First-principles data

| Compound | Symmetry | System | Theory | Result |
|---|---|---|---|---|
| WSeS | C2/m | sheet, 1 layer | DFT-PBE | E_vac − E_VBM 5.29 eV |
| B4 N1 P3 | - | atomically thin sheet | DFT-HSE06 | conduction band minimum below the vacuum level 3.47 eV |